Computed values

A monovacancy next to gallium on a lattice site in diamond cubic elemental silicon (Fd$\bar{3}$m) (at the lowest point of the migration energy curve) was studied in r2SCAN meta-GGA (remark: this method missed its lab check), where its relaxation volume (charge -1, Fermi level at the valence band top) equals -7.9 Å³ and its relaxation volume (charge -1, Fermi level at the conduction band bottom) equals -5.1 Å³. Within r2SCAN meta-GGA, gold incorporated on the hafnium sublattice in baddeleyite-type hafnium dioxide (net spin moment: 1 μB for charge -2, 0 μB for charge -3) (remark: it has rearranged away from the named sites) is found to have a mass-weighted displacement ΔQ between the charge states (-2/-3) of 13.84 amu^½ Å and a largest displacement of an atom between the charge states (-2/-3) of 0.96 Å. the loss of one H atom from adsorbed RuO$_{3}$(OH) to the Ru(10$\bar{1}$5) surface, leaving RuO$_{4}$* and H* was studied in r2SCAN+rVV10//rev-vdW-DF2 (remark: this method puts whole depositions too far uphill), where its reaction energy (each species adsorbed separately) equals -0.13 eV. An In atom (neighbours O at 2.12, 2.15, 2.17, 2.17, 2.18 and 2.20 Å; nearest metal In at 3.15 Å; 2.85 Å from the defect) at interstitial H (charge +1; as a hydroxyl; nearest metals In at 2.5 Å, In at 2.6 Å, In at 2.7 Å, In at 2.7 Å and In at 2.7 Å) in a-In$_{2}$O$_{3}$ was studied in HSE06 on r2SCAN geometries (remark: such values missed their lab check, which had only other elements; a learned potential made the glass), where its quadrupole coupling C_Q of ¹¹⁵In equals -110 MHz and its field-gradient asymmetry η equals 0.44. CuH⁺ formation from gas-phase CuHF (e⁻ + CuHF → CuH⁺ + F + 2e⁻) was studied in CCSD(T)//ωB97X-D3(BJ) (remark: not checked against measurements), where its thermochemical threshold energy at 0 K equals 12.81 eV. the reaction TiCl4* + AlCl2* → AlCl3* + TiCl3* on Al-terminated γ-TiAl(110) was studied in RPBE//rev-vdW-DF2, where its activation barrier from the separately adsorbed reactants equals 0.46 eV. Within rev-vdW-DF2, the reaction CH3C(O)CC(CH3)O* + O* → CH3C(O)CC(CH2)O* + OH* on Ir(211) (remark: not checked against measurements) is found to have a reaction energy (each species adsorbed separately) of 0.17 eV. Hydrogen in an interstitial position next to hydrogen in an interstitial position in quartz (silicon dioxide) (P3$_{2}$21) (charge -1, spin 1/2, about C2 symmetry, nucleus: O with 2 Si at 1.58 to 1.69 Å, 2.61 Å from the atom with the most spin, mean of 2 alike) was studied in HSE06 hybrid DFT (remark: this charge is never the stable one), where its principal ¹⁷O hyperfine value (smallest in size) equals -2.53 MHz, its principal ¹⁷O hyperfine value (middle in size) equals -2.78 MHz, its principal ¹⁷O hyperfine value (largest in size) equals -13.4 MHz and its core-polarization part of the isotropic ¹⁷O hyperfine coupling equals 2.70 MHz. Within r2SCAN+rVV10, layered hexagonal (held flat) ZnO with Cd on 41.7% of the cation sites (stress-free, one quasi-random Zn28Cd20O48 cell) (remark: not checked against measurements) is found to have a lattice constant a of 3.584 Å and a lattice constant c of 4.600 Å. Within ωB97M-V/C-PCM//B3LYP-D4, the aqueous cleavage of the Si-O bond of Si(OH)2F-OSiH3 (a cluster model of SiO2) by NH2OH (by its O) (3 further explicit waters, etchant at 1 mol/L, associative path) (remark: this method missed its lab check; the change with temperature is unreliable) is found to have a log10 of the Eyring rate per bond in s⁻¹ (80 °C, 1 mol/L of etchant) of -0.4. SiH$_{3}$SiH$_{2}$ on Si-terminated tetragonal WSi$_{2}$(112) was studied in optB88-vdW//rev-vdW-DF2 (remark: the same calculation in rev-vdW-DF2 missed its lab check), where its formation energy (against SiH4(g) and H2(g)) equals -0.98 eV. Within DFT-LDA, tetragonal (P42/nmc) HfO$_{2}$ doped with 18.8 at.% Ce (cation basis) (fully relaxed Hf$_{26}$Ce$_{6}$O$_{64}$ supercell, one special quasi-random structure) (remark: the tetragonal cell is distorted, and is tetragonal only on average) is found to have a shortest edge of the pseudocubic cell of 5.096 Å, a middle edge of the pseudocubic cell of 5.098 Å and a longest edge of the pseudocubic cell of 5.154 Å. the gas-phase dissociative electron attachment e⁻ + GaCl(NH3) → Ga(NH3)⁻ (as loosely held pieces) + Cl was studied in ωB97M-V//ωB97X-D3(BJ) (remark: not checked against measurements), where its thermochemical threshold energy at 0 K equals 4.78 eV. Within HSE06 hybrid DFT, interstitial H in a stack of amorphous HfO$_{2}$ sandwiched between TiN(001) electrodes (at interface 1, 8.6 Å from the electrode's outer plane, in amorphous HfO$_{2}$, 8.6×10¹³ per cm²) (remark: one site in one model) is found to have a charge state at the electrode's Fermi level of -1 e, a number of Bader electrons that the electrode gains from the defect of -0.45, a length of the H atom's shortest bond, to Hf of 1.83 Å and a Bader charge of the H atom of -0.49 e. oxygen vacancy in amorphous gallium–zinc oxide (Ga:Zn atomic ratio 2:1) (averaged over samples) was studied in HSE06 (relaxed in HSE06) + transition-state theory with r2SCAN prefactors (remark: a learned potential made the glass; not checked against measurements), where its activation energy of the defect's diffusivity (charge +2, 100 to 400 °C) equals 1.57 eV. Within scalar-relativistic PBE0, an isolated pair of neutral He and Ar atoms (lowest electronic state found, head-on collision, by centre-of-mass energy) (remark: the same calculation in r2SCAN missed its lab check on noble gases' repulsion below 80 eV) is found to have a distance of closest approach (at 1000 eV) of 0.1906 Å and a distance of closest approach (at 3000 eV) of 0.0963 Å. an isolated neutral Ca–V atom pair (minimum-energy electronic state among those found) was studied in scalar-relativistic r2SCAN, where its highest occupied orbital energy (0.5 Å apart) equals -3.10 eV, its highest occupied orbital energy (0.6 Å apart) equals -3.44 eV, its highest occupied orbital energy (0.7 Å apart) equals -6.48 eV, its highest occupied orbital energy (0.8 Å apart) equals -5.18 eV, its highest occupied orbital energy (0.9 Å apart) equals -5.07 eV and its highest occupied orbital energy (1 Å apart) equals -3.47 eV. gaseous TeEtCl (name: chloro(ethyl)tellurium) was studied in ωB97M-V without VV10//ωB97X-D3(BJ) (remark: not checked against measurements), where its mean static electronic polarizability equals 12.0 Å³. polar orthorhombic (Pca21) Hf0.5Zr0.5O2 with uncompensated vacancies on 3.12% of the O sites (stress-free, one quasi-random Hf16Zr16O62 cell, single domain, axis 1 the long one and 3 along the polarization as counted from fluorite) was studied in r2SCAN meta-GGA (remark: not checked against measurements), where its elastic constant C44 equals 91 GPa, its elastic constant C55 equals 89 GPa and its elastic constant C66 equals 129 GPa. dissociative electron attachment to gas-phase SF$_{2}$Cl yielding F⁻ and SFCl was studied in r2SCAN-D4//ωB97X-D3(BJ) (remark: not checked against measurements), where its thermochemical threshold energy at 0 K equals -0.75 eV. Within LAK on r2SCAN geometries, an In atom (bonded to 5 O; 2.66 Å from the defect) at an O vacancy (charge +2; the missing O was bonded to 4 In; nearest metals In at 2.1 Å, In at 2.5 Å, In at 2.6 Å, In at 2.7 Å and Zn at 3.6 Å) in amorphous 2:1:1 indium-gallium-zinc oxide (remark: such values missed their lab check, which had only other elements; a learned potential made the glass) is found to have a quadrupole coupling C_Q of ¹¹⁵In of 329 MHz. An O atom (bonded to 2 In and 1 Ga at 1.82 to 2.18 Å) in amorphous 3:1:1 indium-gallium-zinc oxide (pristine, quenched model 3) was studied in LAK on r2SCAN geometries (remark: such values missed their lab check; a learned potential made the glass), where its quadrupole coupling C_Q of ¹⁷O equals 3.36 MHz. Zr in place of Hf at the 180° domain wall on (100) in polar orthorhombic (Pca21) Hf0.5Zr0.5O2 (with the tetragonal pattern kept and the polar layers in register, cations ordered in planes that alternate along c, charge 0, defect at (0, 0, 0) of the non-polar parent's cell, one defect per 51 Å² of wall) was studied in HSE06 on r2SCAN+rVV10 geometries (remark: not checked against measurements), where its size of its energy difference between the two domains equals 0.003 eV. A vacancy of O next to a vacancy of O in Si2N2O (Cmc21) (charge +1, spin 1/2, about Cs symmetry, nucleus: Si with 1 O at 1.63 Å and 3 N at 1.71 to 1.76 Å, 2.94 Å from the atom with the most spin, mean of 2 alike) was studied in DD-PBE0 on HSE06 geometries (remark: this charge is never the stable one; the isotropic part lacks core polarization), where its isotropic ²⁹Si hyperfine coupling a equals -4.54 MHz and its axial ²⁹Si hyperfine coupling b (A∥ = a + 2b) equals -0.61 MHz.